Simulation summary

Compound & Case & Functional & Remark & Result \\
\hline
reaction of HF with GeF$_3$–OGe(OH)$_3$ (model compound for GeO$_2$) that cleaves the Ge–O linkage in aqueous solution & 3 further explicit waters, etchant at 1 mol/L, associative path & ωB97M-V/SMD//B3LYP-D4 & this method missed its lab check & electronic energy of the entrance-channel complex relative to the separated-reactant asymptote -41.4 kJ mol⁻¹; relative electronic energy of the first intermediate (adduct, separated reactants = 0) -112.8 kJ mol⁻¹; second-transition-state electronic energy ΔE measured from the isolated reactants (Ge–O bond making) -94.5 kJ mol⁻¹; electronic energy of the second intermediate (adduct) relative to the isolated reactants -124.1 kJ mol⁻¹; electronic energy ΔE of the third TS (transfer of H) measured from the isolated reactants -120.7 kJ mol⁻¹; electronic energy change from the isolated reactants to intermediate 3 (adduct) -127.5 kJ mol⁻¹ \\
HfO$_2$/GaN(0001) & O atom (bonded to 1 Ga at 1.90 Å and 3 Hf at 2.10 to 2.49 Å; 0.9 Å into the amorphous HfO2 from the interface at the Ga face (0001) of GaN) in a stack & hybrid DFT (HSE06) & one small model of the interface & oxygen partial atomic charge (IAO scheme, ground state) -0.79 e \\
gas-phase dissociation N2 → N + N & parent molecule: nitrogen & PBE0-D3(BJ)//ωB97X-D3(BJ) & not checked against measurements & BDE at 0 K 9.61 eV \\
the reaction AlH(acac)* → Al(acac)* + H* on Ru(0001) & acac: acetylacetonate & RPBE//rev-vdW-DF2 & the top lies below the separated reactants or products & activation energy from the adsorbed reactant 0.09 eV \\
atomic O adsorbed on fluorinated α-Al2O3(0001), with 5.1 terminal F and 5.1 bridging F per nm² & coverage 0.73 per nm² & r2SCAN+rVV10 & a bond of the surface opens & Bader charge on the adsorbate (net, positive for electron loss) -0.71 e; adsorption-induced vacuum level shift 0.04 eV; magnitude of the net Hirshfeld spin moment on the adsorbate 0.00 Bohr magnetons \\
clean RuAl(110) surface & C atom (bonded to 3 H and N; one of 6 alike) of intact adsorbed ZrCp(NMe2)3, coverage 1.00 per nm² & PBEsol ΔSCF on r2SCAN+rVV10 geometries & not checked against measurements & ΔE$_B$(C 1s) relative to C bound to 3 H and N in CpZr(NMe2)3 vapor, vacuum-referenced by adding the adsorbate-free surface's work function -0.53 eV \\
cubic diamond (C) & Ti$_{\mathrm{i}}$ center, neutral & PBEsol (partly with r2SCAN force constants) + T-matrix and Boltzmann transport & the same calculation in r2SCAN missed its lab check; from a small supercell, whose images affect the defect strongly & 300 K lattice thermal conductivity at a defect density of 1E17 cm-3 2290 W m⁻¹ K⁻¹; k$_L$ (300 K, defect conc. 1e18 cm⁻³) 2110 W m⁻¹ K⁻¹; κ$_L$ at 300 K with 1 × 10¹⁹ defects/cm³ 1330 W m⁻¹ K⁻¹; phonon thermal conductivity at 300 K and a defect density of 1 × 10²⁰ cm⁻³ 501 W m⁻¹ K⁻¹ \\
fluorinated β-Ga2O3(010), with 11.6 F per nm² & ligand transfer F* + TiCl4 → Cl* + TiFCl3, which hands Cl to a top Ga atom (originally bonded to 3 F and 2 O; already with 1 Cl in place of as many F), 1.37 nm² cell & ωB97M-V//r2SCAN+rVV10 & r2SCAN+rVV10 missed its lab check on barriers; a higher saddle may lie on the way; a lower path may exist; the surface is metastable, as it has a lower form & ΔE‡ relative to the adsorbed state 0.62 eV; TS energy relative to separated reactants -0.63 eV; energy barrier of the back reaction from the adsorbed products 0.82 eV \\
pristine W(110) & reaction [C8H18O3P]H* + HfCp(NMe2)3 → [C8H18O3P]Hf(C5H5)(NMe2)2* + HNMe2 (HfCp(NMe2)3 = (cyclopentadienyl)tris(dimethylamido)hafnium) at a full inhibitor layer of octylphosphonic acid (bound by OctPO3H2 → PC8H18O3* + ½ H2; 5.4 per nm²), 1.48 nm² cell & optB88-vdW//r2SCAN+rVV10 & not checked against measurements; from a constrained structure, not a true saddle & TS energy relative to separated reactants 9.14 eV; ΔE‡ (from the adsorbed state) 9.96 eV \\
interstitial oxygen in amorphous InGaZnO$_4$ quenched at 3 K/ps & at a site where it rests at charge 0 as a peroxide ion, with O bonded to Ga at 1.93 Å, Ga at 1.94 Å, and O bonded to In at 2.25 Å, Zn at 2.38 Å & DD-PBE0 & a learned potential made the glass; not checked against measurements, and a related check on crystals missed; a single hole may be bound too weakly; one site in one model & effective Hubbard correlation energy U of the defect -0.58 eV \\
non-crystalline In–Ga–Zn oxide with [In]:[Ga]:[Zn] = 5:1:3 & Ga atom (bonded to 4 O; 3.13 Å from the defect) at an O vacancy holding one H (charge +1; as H on metal; the missing O was bonded to 2 In and 2 Zn; nearest metals Zn at 1.7 Å, In at 2.5 Å, In at 2.7 Å, Zn at 2.8 Å and Ga at 3.1 Å) & DFT (r2SCAN) & not checked against measurements; a learned potential made the glass; includes a lasting rearrangement of the glass; without the cell's charged background, about 0.2 eV higher per unit of positive charge; with the core hole its sign may differ & initial-state ΔBE(Ga 1s) vs. the Ga mean in the defect-free film -0.38 eV; Ga 1s BE shift (initial state only, same atom, defective minus pristine) -0.23 eV \\
reaction of HF with Si(OSiH$_3$)F$_2$–OSiH$_3$ (model compound for SiO$_2$) that cleaves the Si–O linkage in aqueous solution & 2 further explicit waters, etchant at 1 mol/L, associative path & ωB97M-V/SMD//B3LYP-D4 & this method missed its lab check & electronic energy of the entrance-channel complex relative to the separated-reactant asymptote -30.8 kJ mol⁻¹; electronic energy of the first transition state (Si–F bond formation with hydrogen transfer) with respect to the isolated reactants -23.0 kJ mol⁻¹; relative electronic energy of the first intermediate (adduct, separated reactants = 0) -39.0 kJ mol⁻¹; E$_{el}$(TS2, H transfer) − E$_{el}$(separated reactants) -27.1 kJ mol⁻¹; electronic energy of the second intermediate (adduct) relative to the isolated reactants -31.2 kJ mol⁻¹; electronic energy ΔE of the third TS (rupture of the Si–O bond) measured from the isolated reactants -23.2 kJ mol⁻¹ \\